First-principles data

PBEsol gives a (0001) slab of hexagonal Fe3Sn (space group P6_3/mmc, hexagonal) (8.5 Å film) an electronic DOS in a window of about ±0.2 eV centered on the Fermi energy of 0.753 states/eV per atom, a spin polarisation of the electronic states near the Fermi level of -29.78 % and a largest on-site spin moment of 2.371 Bohr magnetons. PBEsol predicts that a (10-10) slab of 2H-SiC (10.7 Å film, hydrogen-capped) has an ionization potential (IP) of 4.94 eV.